DFT results

With the study of doping limits (r2SCAN, against HSE06's band edges), we obtain for Rh2UO6 (P42/mnm) a n-type doping limit below the conduction-band bottom of -0.034 eV and a p-type doping limit above the valence-band top of 0.00 eV.
Calculations on Ce3Bi2S(010) surface (Immm) with DFT-r2SCAN yield a work function of 3.17 eV.
Calculations on Ni2SiP (Pbca) with DFT-r2SCAN yield an energy of the cheapest swap of two unlike atoms of 2.22 eV.
With DFT-r2SCAN, we obtain for Li2Ni2N (P4/mmm) (remark: the magnetic order is undecided) a net moment of 0.00 μB per atom.